{"formula": "Cu3SbSe4", "sg": "I-42m", "xc": "r2SCAN", "number of 3d electrons per copper atom in filled states": 9.7, "mean energy of the filled copper 3d states measured from the Fermi level [eV]": -2.31, "number of 5s electrons per antimony atom in filled states": 1.7, "mean energy of the filled antimony 5s states measured from the Fermi level [eV]": -10.34, "number of 5p electrons per antimony atom in filled states": 2.6, "number of 4p electrons per selenium atom in filled states": 4.7}
{"formula": "rhombohedral Pb8Cd(BO3)6", "sg": "R-3, #148", "xc": "r2SCAN", "number of 6s electrons per lead atom in filled states": 1.8, "occupied Pb 6s band center relative to the valence band maximum [eV]": -5.45, "number of 6p electrons per lead atom in filled states": 1.0, "occupied Pb 6p band center relative to the valence band maximum [eV]": -2.89, "number of 4d electrons per cadmium atom in filled states": 9.9, "occupied Cd 4d band center relative to the valence band maximum [eV]": -6.15}
{"formula": "hexagonal Ti5Ge3", "sg": "P63/mcm, #193", "xc": "r2SCAN", "number of 3d electrons per titanium atom in filled states": 2.9, "mean energy of the filled titanium 3d states measured from the Fermi level [eV]": -1.65, "number of 4s electrons per germanium atom in filled states": 1.4, "mean energy of the filled germanium 4s states measured from the Fermi level [eV]": -9.23, "number of 4p electrons per germanium atom in filled states": 3.2, "mean energy of the filled germanium 4p states measured from the Fermi level [eV]": -3.16}
{"formula": "cubic ZrNi4Ir", "sg": "F-43m, #216", "xc": "r2SCAN", "number of 4d electrons per zirconium atom in filled states": 3.2, "mean energy of the filled zirconium 4d states measured from the Fermi level [eV]": -2.86, "number of 3d electrons per nickel atom in filled states": 8.8, "mean energy of the filled nickel 3d states measured from the Fermi level [eV]": -2.04, "number of 5d electrons per iridium atom in filled states": 8.1, "mean energy of the filled iridium 5d states measured from the Fermi level [eV]": -2.71}